First-principles data

Sr3LaV2O9 (space group #194) / PBE+U / largest atomic spin magnetic moment: 0.480 μB